Calculated properties

We ran r2SCAN+rVV10 on Ta8Mo4AsSe23 in Cm (remark: the magnetic order is undecided) and found that its maximum atomic magnetic moment μ_max is 0.07 Bohr magnetons, its magnetization is 0.01 T and its unsigned degree of spin polarisation at E_F is 38 %.